First-principles data

Crystal & Space group & Method & Formation enthalpy [eV per atom] \\
\hline
V8MoW3Ni4 & I4/mmm & PET-OMat-S (machine-learned potential) & -0.04 \\